Relaxed structures from a DFT study of interstitial Na at the threading screw (c-type) dislocation in GaN (P63mc)

They can include metastable forms and reference structures, such as a clean host or a free molecule. Learned potentials proposed many of the starting structures, and made any amorphous part.

The defect in the dipole's cell (Ga336N336Na, charge -3), relaxed in r2SCAN:
673
Lattice="17.5781 -19.2567 2.5678 20.6375 19.2567 -2.5087 0 0 10.3674" pbc="T T T"
N 15.384 13.278 -1.423
N 16.965 10.523 -1.346
N 23.308 10.565 -1.281
N 24.894 13.336 -1.283
N 20.144 10.537 -1.238
N 18.574 13.271 -1.215
N 21.731 13.315 -1.167
N 20.147 16.061 -0.986
N 23.305 16.089 -1.006
Ga 13.742 8.695 -0.921
Ga 26.494 8.762 -0.828
Ga 15.341 11.439 -0.815
Ga 16.931 8.696 -0.679
Ga 24.914 11.49 -0.708
Ga 15.332 5.946 -0.649
Ga 24.895 6.001 -0.603
Ga 20.126 8.709 -0.578
Ga 23.313 8.734 -0.628
Ga 18.54 11.434 -0.624
Ga 21.726 11.467 -0.588
Ga 16.961 14.147 -0.607
Ga 18.525 5.961 -0.485
Ga 21.713 5.979 -0.467
Ga 20.136 14.199 -0.481
Ga 23.323 14.224 -0.512
N 4.271 3.248 -0.277
Ga 16.938 3.211 -0.305
Ga 23.287 3.249 -0.272
Ga 18.543 16.931 -0.302
Ga 21.719 16.959 -0.254
Ga 20.119 3.225 -0.238
Ga 12.197 0.462 0.033
Ga 15.377 0.464 0.01
Ga 18.556 0.468 0.031
Ga 24.87 0.515 0.048
N 7.5 3.236 0.037
N 33.034 3.323 0.001
Ga 21.725 0.482 0.054
N 9.266 0.382 0.23
Ga 2.663 2.29 0.201
Ga 17.002 -2.286 0.34
Ga 31.412 2.237 0.342
Ga 5.842 2.288 0.333
Ga 34.586 2.261 0.307
Ga 23.373 -2.262 0.408
Ga 13.823 -2.286 0.495
N 9.051 5.958 0.489
N 31.226 5.97 0.536
Ga 26.552 -2.23 0.627
N 10.616 8.706 0.686
Ga 24.973 -5.015 0.788
N 8.948 -3.148 0.782
N 10.737 3.222 0.793
N 29.653 3.186 0.84
Ga 32.91 5.085 0.824
N 29.652 8.733 0.788
N 7.429 -5.921 0.935
Ga 12.242 -5.022 0.921
Ga 10.634 -2.243 0.945
Ga 9.055 2.385 0.852
Ga 7.399 5.033 0.855
N 12.22 5.948 0.967
N 13.787 8.696 1.034
Ga 26.559 -7.79 1.074
N 31.386 -3.201 1.086
N 28.056 5.974 1.051
Ga 8.983 7.781 1.14
N 26.471 8.741 1.124
N 15.387 11.431 1.138
Ga 10.649 -7.766 1.164
Ga 28.134 -5.024 1.176
N 24.891 11.501 1.246
N 5.818 -3.166 1.313
N 15.364 5.92 1.307
N 16.957 8.683 1.275
N 23.302 8.723 1.325
N 18.555 11.445 1.328
N 16.992 14.182 1.345
Ga 29.733 -7.798 1.432
Ga 9.064 -4.982 1.376
N 34.591 -3.268 1.446
N 13.8 3.135 1.447
Ga 10.579 5.026 1.381
N 24.889 5.959 1.353
N 20.13 8.7 1.375
N 21.721 11.476 1.364
N 23.309 14.252 1.441
Ga 7.474 -7.762 1.527
Ga 29.693 -2.295 1.488
N 26.513 3.176 1.467
Ga 29.702 4.991 1.455
N 18.54 5.932 1.469
N 21.716 5.948 1.487
Ga 12.158 7.786 1.531
N 20.143 14.226 1.472
Ga 31.326 -5.059 1.647
Ga 28.103 7.816 1.619
Ga 13.75 10.534 1.635
N 33.12 -0.608 1.656
N 7.17 -0.379 1.655
N 28.235 0.398 1.736
N 16.964 3.165 1.651
N 20.139 3.18 1.716
N 23.319 3.188 1.679
N 18.563 16.975 1.653
N 21.723 16.997 1.701
Ga 5.878 -5.028 1.793
N 1.06 -0.42 1.816
N 4.183 -0.395 1.787
N 36.137 -0.447 1.846
Ga 15.337 7.78 1.842
Ga 26.515 10.576 1.752
Ga 15.366 13.251 1.811
Ga 7.404 -2.256 1.887
Ga 13.742 5.023 1.873
Ga 26.518 5.058 1.928
Ga 24.918 7.815 1.905
Ga 16.944 10.522 1.886
Ga 24.927 13.323 1.946
N 29.485 -0.361 2.008
N 12.247 0.275 1.991
N 15.408 0.39 1.966
N 18.581 0.417 1.986
N 21.766 0.428 2.01
N 24.969 0.421 2.008
Ga 28.21 2.338 2.016
Ga 18.533 7.788 2.012
Ga 21.727 7.804 2.035
Ga 20.138 10.539 1.996
Ga 23.327 10.562 1.95
Ga 18.553 13.267 2.022
Ga 32.976 -2.432 2.08
Ga 31.464 0.185 2.127
Ga 12.227 2.213 2.06
Ga 16.936 5.039 2.115
Ga 23.322 5.062 2.147
Ga 21.735 13.3 2.064
N 15.493 -16.006 2.22
N 18.66 -16.01 2.208
Ga 4.259 -2.28 2.176
N 31.846 2.034 2.205
N 2.664 2.349 2.156
N 34.703 2.284 2.235
Ga 20.129 5.051 2.197
Ga 20.137 16.036 2.246
Ga 23.327 16.058 2.223
N 17.013 -2.339 2.295
N 20.203 -2.324 2.282
Ga 8.813 0.345 2.301
Ga 15.371 2.285 2.333
N 5.821 2.379 2.282
N 13.836 -2.369 2.446
N 23.404 -2.316 2.366
Ga 18.55 2.298 2.424
Ga 21.737 2.31 2.442
Ga 24.941 2.321 2.358
N 17.024 -13.276 2.473
N 20.227 -13.275 2.488
N 18.612 -5.069 2.495
N 21.808 -5.058 2.543
N 13.829 -13.244 2.613
N 18.616 -10.541 2.595
N 17.014 -7.807 2.632
N 20.213 -7.802 2.617
N 15.417 -5.084 2.595
N 26.639 -2.327 2.605
Ga 34.531 0.396 2.585
Ga 37.692 0.445 2.61
Ga 2.624 0.461 2.562
Ga 5.731 0.475 2.57
Ga 17.074 -16.969 2.745
N 23.431 -13.282 2.674
N 15.416 -10.535 2.675
N 21.819 -10.539 2.674
N 25.004 -5.045 2.743
Ga 16.997 -0.455 2.72
Ga 20.175 -0.444 2.732
N 13.81 -7.816 2.805
N 23.411 -7.794 2.753
Ga 13.841 -0.466 2.77
Ga 23.367 -0.426 2.771
Ga 26.579 -0.41 2.794
N 8.962 2.266 2.805
N 7.426 5.064 2.809
N 32.861 5.1 2.763
N 12.195 -10.536 2.927
N 25.013 -10.546 2.907
N 12.23 -5.094 2.873
N 10.678 -2.428 2.904
Ga 18.624 -14.216 3.03
N 26.594 -7.802 3.03
Ga 18.611 -3.2 2.995
Ga 21.797 -3.186 3.033
Ga 4.229 3.216 2.954
Ga 33.166 3.21 2.951
Ga 15.437 -14.221 3.077
Ga 21.804 -14.217 3.125
N 10.607 -7.772 3.121
N 28.183 -5.08 3.135
Ga 15.44 -3.214 3.081
Ga 10.719 -0.539 3.114
N 9.029 7.774 3.097
Ga 17.023 -11.464 3.22
Ga 20.207 -11.461 3.225
Ga 17.027 -5.959 3.212
Ga 20.206 -5.949 3.19
Ga 24.996 -3.159 3.201
Ga 15.434 -8.712 3.344
Ga 18.615 -8.709 3.254
Ga 21.797 -8.703 3.319
Ga 23.387 -5.937 3.315
N 9.01 -4.996 3.337
Ga 7.387 3.182 3.253
N 10.627 4.98 3.341
Ga 23.386 -11.466 3.391
Ga 13.841 -11.449 3.378
N 29.78 -7.804 3.388
Ga 13.85 -5.976 3.395
Ga 12.301 -3.242 3.376
N 29.888 -2.542 3.421
N 29.538 5.024 3.43
Ga 24.969 -8.711 3.533
N 7.43 -7.754 3.484
N 12.201 7.758 3.488
Ga 12.236 -8.707 3.587
Ga 26.544 -5.958 3.604
N 31.412 -5.105 3.598
N 28.037 7.831 3.57
N 13.786 10.533 3.59
Ga 10.646 -11.474 3.726
Ga 10.654 -5.935 3.743
Ga 28.162 -3.25 3.708
Ga 8.981 5.93 3.714
N 26.474 10.583 3.704
N 5.845 -4.982 3.751
N 7.431 -2.176 3.847
N 13.791 4.986 3.83
Ga 31.232 5.897 3.751
N 15.37 7.765 3.797
N 16.96 10.536 3.839
N 15.374 13.307 3.763
Ga 9.061 -8.694 3.936
Ga 28.145 -8.714 3.86
N 26.418 5.051 3.882
N 24.876 7.815 3.858
Ga 10.569 8.703 3.914
N 20.135 10.551 3.947
N 23.304 10.568 3.903
N 24.891 13.336 3.9
Ga 29.742 -5.971 4.011
Ga 9.082 -3.167 3.987
N 33.016 -2.359 4.03
Ga 29.697 -0.716 3.988
Ga 31.185 1.987 3.998
N 12.245 2.17 4.005
N 27.812 2.239 3.962
Ga 10.57 3.142 3.99
N 18.542 7.781 3.964
N 21.711 7.798 3.987
Ga 29.692 8.717 4.013
N 18.548 13.309 3.974
N 21.721 13.325 4.018
N 4.26 -2.235 4.132
N 31.406 0.099 4.119
N 16.955 5.012 4.068
N 20.12 5.029 4.149
N 23.276 5.044 4.099
Ga 7.478 -5.929 4.163
Ga 12.149 5.934 4.194
N 20.119 16.085 4.202
N 23.295 16.095 4.178
Ga 31.375 -3.307 4.342
N 15.376 2.242 4.285
N 24.79 2.272 4.301
Ga 28.052 6.016 4.265
Ga 13.742 8.702 4.262
N 18.538 2.261 4.376
N 21.685 2.272 4.391
Ga 29.359 3.294 4.436
Ga 26.495 8.754 4.351
Ga 15.338 11.459 4.367
Ga 5.9 -3.176 4.54
N 34.507 0.449 4.546
N 2.657 0.501 4.514
N 5.856 0.534 4.502
Ga 15.331 5.95 4.534
Ga 16.929 8.705 4.504
Ga 24.913 11.489 4.474
N 37.69 0.486 4.566
Ga 24.885 6.001 4.586
Ga 20.121 8.719 4.605
Ga 23.31 8.736 4.555
Ga 18.529 11.458 4.558
Ga 21.722 11.475 4.595
Ga 16.931 14.212 4.572
N 17.109 -16.926 4.701
Ga 34.55 -3.27 4.691
N 13.774 -0.517 4.725
N 16.97 -0.496 4.674
N 20.147 -0.485 4.685
N 23.302 -0.48 4.723
Ga 13.735 3.196 4.67
Ga 26.389 3.258 4.71
Ga 18.521 5.965 4.698
Ga 21.706 5.983 4.716
Ga 20.124 14.217 4.703
Ga 23.318 14.228 4.671
N 26.399 -0.483 4.758
N 18.595 -3.229 4.949
Ga 7.51 -0.409 4.896
N 4.261 3.245 4.909
Ga 16.935 3.212 4.878
Ga 20.111 3.225 4.943
Ga 23.267 3.245 4.907
N 32.884 3.178 4.91
Ga 18.514 16.968 4.887
Ga 21.706 16.968 4.93
N 15.429 -14.177 5.039
N 18.624 -14.168 4.985
N 15.391 -3.24 5.037
N 21.797 -3.222 4.989
Ga 32.912 -0.552 4.956
Ga 1.067 -0.463 5.045
Ga 4.266 -0.45 5.023
Ga 28.025 0.512 4.996
N 21.812 -14.162 5.079
N 20.209 -5.962 5.143
Ga 36.097 -0.485 5.073
N 10.464 -0.414 5.092
N 17.012 -11.433 5.174
N 20.213 -11.43 5.179
N 18.611 -8.699 5.207
N 17.004 -5.968 5.166
N 25.007 -3.215 5.162
Ga 12.195 0.461 5.217
Ga 15.375 0.464 5.193
Ga 18.555 0.468 5.214
Ga 21.724 0.482 5.237
Ga 24.871 0.514 5.231
N 7.495 3.234 5.221
N 13.809 -11.433 5.334
N 23.412 -11.443 5.345
N 15.405 -8.701 5.298
N 21.814 -8.699 5.273
N 23.415 -5.959 5.272
N 12.165 -3.212 5.338
Ga 18.662 -16.047 5.445
N 13.792 -5.97 5.352
N 9.262 0.379 5.414
Ga 2.65 2.287 5.388
Ga 34.452 2.262 5.445
Ga 15.556 -16.061 5.487
N 12.192 -8.713 5.544
N 25.012 -8.711 5.489
Ga 17 -2.287 5.524
Ga 20.187 -2.279 5.51
Ga 5.836 2.287 5.517
N 26.614 -5.952 5.563
Ga 23.374 -2.263 5.59
Ga 17.028 -13.295 5.7
Ga 20.207 -13.289 5.718
N 10.591 -11.49 5.685
N 10.589 -5.94 5.702
Ga 18.607 -5.035 5.725
N 28.238 -3.156 5.669
Ga 13.822 -2.287 5.679
N 31.18 5.939 5.718
N 9.049 5.958 5.673
Ga 13.845 -13.295 5.849
Ga 18.612 -10.541 5.826
N 28.194 -8.722 5.817
Ga 20.204 -7.785 5.847
Ga 15.422 -5.043 5.825
Ga 21.793 -5.027 5.773
Ga 26.551 -2.227 5.814
Ga 23.384 -13.298 5.901
Ga 15.427 -10.544 5.907
Ga 21.796 -10.538 5.904
N 9.015 -8.701 5.892
Ga 17.018 -7.791 5.864
Ga 32.878 5.002 5.936
N 10.615 8.707 5.87
Ga 13.827 -7.798 6.035
Ga 23.388 -7.781 5.983
N 29.787 -5.947 5.969
Ga 24.975 -5.012 5.972
N 8.946 -3.15 5.966
Ga 9.051 2.383 6.035
N 10.732 3.221 5.976
Ga 7.396 5.032 6.038
N 29.645 8.74 5.971
Ga 24.978 -10.549 6.135
N 7.428 -5.925 6.119
Ga 12.24 -5.025 6.105
Ga 10.632 -2.245 6.129
Ga 12.226 -10.562 6.15
N 12.217 5.948 6.15
N 27.947 6.091 6.215
N 13.786 8.697 6.216
Ga 10.647 -7.774 6.347
Ga 26.564 -7.779 6.258
N 31.361 -3.142 6.281
N 29.169 3.427 6.294
Ga 8.982 7.781 6.323
N 26.435 8.785 6.303
N 15.385 11.435 6.319
Ga 28.148 -4.991 6.359
Na 31.239 2.816 6.384
N 24.879 11.517 6.427
N 5.813 -3.166 6.497
N 15.36 5.921 6.49
N 24.85 5.98 6.539
N 16.953 8.685 6.457
N 23.288 8.733 6.508
N 18.551 11.449 6.509
N 21.715 11.482 6.547
N 16.99 14.188 6.521
Ga 29.735 -7.783 6.615
Ga 9.063 -4.985 6.56
N 34.524 -3.166 6.643
N 13.796 3.135 6.63
Ga 10.577 5.025 6.564
N 20.123 8.704 6.557
N 23.306 14.258 6.624
Ga 7.473 -7.767 6.711
Ga 29.73 -2.154 6.698
N 26.317 3.195 6.659
Ga 29.557 5.173 6.71
N 18.532 5.935 6.651
N 21.697 5.955 6.669
Ga 12.156 7.786 6.714
N 20.141 14.231 6.655
Ga 31.32 -5.017 6.831
N 7.163 -0.379 6.839
N 16.955 3.165 6.834
Ga 28.062 7.887 6.809
Ga 13.749 10.535 6.817
N 18.569 16.988 6.839
N 20.114 3.182 6.898
N 23.251 3.194 6.862
Ga 26.501 10.602 6.938
N 21.727 17.001 6.883
Ga 5.875 -5.029 6.977
N 1.029 -0.408 7
N 4.169 -0.392 6.972
N 36.063 -0.4 7.033
N 32.803 -0.304 6.959
N 28.202 0.403 6.962
Ga 15.335 7.78 7.025
Ga 15.366 13.251 6.992
Ga 7.4 -2.257 7.072
N 15.405 0.39 7.149
Ga 13.74 5.023 7.056
Ga 26.474 5.076 7.099
Ga 24.902 7.83 7.089
Ga 16.943 10.523 7.068
Ga 23.321 10.569 7.133
Ga 24.923 13.332 7.13
Ga 32.895 -2.26 7.24
N 12.245 0.275 7.175
N 18.575 0.416 7.17
N 21.754 0.426 7.194
N 24.947 0.419 7.196
Ga 12.223 2.212 7.244
Ga 27.963 2.346 7.223
Ga 18.529 7.79 7.195
Ga 21.719 7.808 7.218
Ga 20.135 10.541 7.177
Ga 18.553 13.267 7.2
Ga 21.734 13.303 7.247
N 29.534 -0.209 7.256
N 2.629 2.351 7.342
Ga 16.931 5.04 7.298
Ga 23.299 5.067 7.329
N 15.444 -16.034 7.441
N 18.637 -16.02 7.4
Ga 4.253 -2.279 7.36
N 34.409 2.398 7.432
Ga 20.119 5.052 7.38
Ga 20.142 16.038 7.429
Ga 23.33 16.061 7.406
N 17.011 -2.341 7.478
N 20.199 -2.328 7.466
N 23.399 -2.324 7.549
Ga 8.807 0.342 7.485
Ga 15.366 2.285 7.517
N 5.807 2.378 7.465
N 13.835 -2.369 7.63
Ga 18.536 2.298 7.609
Ga 21.7 2.309 7.629
Ga 24.843 2.319 7.558
N 17.011 -13.284 7.655
N 20.22 -13.278 7.672
N 18.609 -5.072 7.679
N 21.805 -5.062 7.727
Ga 2.607 0.463 7.746
N 13.799 -13.283 7.804
N 18.61 -10.546 7.779
N 17.009 -7.813 7.816
N 20.21 -7.805 7.8
N 15.415 -5.087 7.778
N 26.629 -2.341 7.794
Ga 5.724 0.474 7.753
Ga 34.464 0.487 7.752
Ga 37.657 0.456 7.8
Ga 17.043 -16.982 7.942
N 23.428 -13.284 7.858
N 15.403 -10.55 7.861
N 21.816 -10.541 7.858
N 23.409 -7.797 7.937
N 25.002 -5.05 7.928
Ga 16.993 -0.457 7.904
Ga 20.167 -0.448 7.915
Ga 31.299 0.638 7.921
N 32.832 5.126 7.927
N 13.807 -7.821 7.988
Ga 13.838 -0.467 7.953
Ga 23.353 -0.436 7.953
Ga 26.56 -0.429 7.978
N 8.955 2.263 7.986
N 7.422 5.062 7.991
N 12.187 -10.545 8.107
N 25.012 -10.546 8.09
N 12.231 -5.094 8.056
N 10.679 -2.428 8.088
Ga 4.21 3.215 8.135
Ga 18.615 -14.22 8.213
N 26.595 -7.801 8.213
Ga 18.608 -3.203 8.178
Ga 21.793 -3.191 8.217
Ga 15.426 -14.234 8.264
Ga 21.799 -14.218 8.309
N 10.607 -7.771 8.303
N 28.191 -5.076 8.314
Ga 15.439 -3.216 8.265
Ga 10.716 -0.538 8.297
N 9.026 7.771 8.281
Ga 17.017 -11.471 8.405
Ga 20.204 -11.464 8.409
Ga 18.613 -8.713 8.438
Ga 17.024 -5.963 8.396
Ga 20.204 -5.952 8.373
Ga 24.989 -3.168 8.389
Ga 7.38 3.18 8.435
Ga 15.428 -8.721 8.527
Ga 21.795 -8.705 8.503
Ga 23.385 -5.941 8.5
N 9.011 -4.994 8.52
N 31.168 2.48 8.518
Ga 32.927 3.297 8.469
N 10.625 4.977 8.524
Ga 13.825 -11.468 8.563
Ga 23.384 -11.466 8.574
N 29.78 -7.801 8.572
Ga 13.85 -5.979 8.578
Ga 12.301 -3.242 8.56
N 29.901 -2.489 8.632
N 29.572 5.154 8.648
Ga 24.97 -8.711 8.716
N 7.428 -7.749 8.668
N 12.2 7.753 8.672
Ga 12.234 -8.712 8.768
Ga 26.549 -5.956 8.784
N 31.411 -5.094 8.779
N 28.035 7.853 8.764
N 13.785 10.522 8.773
Ga 10.64 -11.482 8.896
Ga 10.655 -5.934 8.926
N 5.845 -4.979 8.934
Ga 28.171 -3.245 8.87
Ga 8.979 5.927 8.898
Ga 31.273 5.977 8.945
N 26.473 10.591 8.891
Ga 28.145 -8.713 9.043
N 7.433 -2.175 9.03
N 13.791 4.983 9.014
N 15.37 7.76 8.98
N 24.879 7.818 9.043
Ga 9.062 -8.687 9.118
N 26.439 5.068 9.059
N 18.546 7.775 9.148
Ga 10.567 8.697 9.098
Ga 29.744 -5.969 9.195
Ga 9.084 -3.166 9.17
N 33.033 -2.339 9.168
N 12.245 2.169 9.188
N 27.902 2.291 9.152
Ga 10.57 3.141 9.174
N 21.716 7.793 9.171
Ga 29.694 8.735 9.198
Ga 7.479 -5.925 9.347
N 4.263 -2.233 9.315
Ga 29.707 -0.717 9.32
Ga 29.53 3.319 9.251
N 16.957 5.01 9.252
N 20.125 5.027 9.334
N 23.286 5.044 9.282
Ga 12.148 5.931 9.378
Ga 31.396 -3.301 9.519
N 15.378 2.242 9.47
N 24.834 2.289 9.507
Ga 28.057 6.041 9.474
N 18.544 2.262 9.562
N 21.701 2.275 9.581
Ga 5.902 -3.174 9.723
N 2.667 0.503 9.697
N 5.862 0.535 9.685
N 34.561 0.503 9.697
N 37.713 0.494 9.75
N 17.019 -16.914 9.894
Ga 34.562 -3.276 9.861
N 13.776 -0.517 9.908
N 16.972 -0.495 9.858
N 20.149 -0.484 9.869
N 23.303 -0.478 9.906
N 26.394 -0.477 9.934
N 31.362 0.201 9.864
Ga 13.736 3.195 9.854
Ga 26.448 3.278 9.887
N 18.596 -3.228 10.133
Ga 33.033 -0.613 10.105
Ga 7.515 -0.407 10.079
N 15.409 -14.161 10.217
N 18.61 -14.168 10.166
N 15.392 -3.238 10.22
N 21.798 -3.222 10.173
Ga 1.081 -0.463 10.23
Ga 4.274 -0.45 10.206
Ga 28 0.549 10.152
N 21.804 -14.163 10.262
N 17.005 -5.967 10.349
N 20.209 -5.962 10.327
N 25.005 -3.216 10.349
Ga 36.123 -0.476 10.258
N 10.467 -0.413 10.275
N 17.009 -11.435 10.358
N 20.21 -11.433 10.362
N 18.61 -8.7 10.391
N 13.804 -11.42 10.514
N 23.409 -11.447 10.528
N 15.406 -8.698 10.48
N 21.813 -8.701 10.457
N 13.795 -5.964 10.534
N 23.413 -5.961 10.456
N 12.166 -3.21 10.522
Ga 15.423 -16.048 10.64
Ga 18.614 -16.046 10.625
N 12.196 -8.696 10.725
N 25.008 -8.717 10.672
N 26.604 -5.967 10.742
Ga 20.187 -2.279 10.695
N 28.215 -3.206 10.829
Ga 17.016 -13.298 10.887
Ga 20.199 -13.293 10.901
N 10.597 -11.442 10.857
N 10.59 -5.934 10.885
Ga 18.608 -5.034 10.909
Ga 13.832 -13.283 11.022
Ga 18.61 -10.542 11.009
N 28.191 -8.729 11
Ga 17.019 -7.789 11.047
Ga 20.203 -7.785 11.031
Ga 15.424 -5.04 11.009
Ga 21.793 -5.027 10.957
Ga 23.38 -13.301 11.084
Ga 15.427 -10.54 11.09
Ga 21.794 -10.541 11.087
N 9.014 -8.688 11.074
Ga 13.831 -7.79 11.218
Ga 23.387 -7.783 11.167
N 29.783 -5.966 11.153
Ga 24.975 -10.553 11.319
Ga 12.234 -10.538 11.336
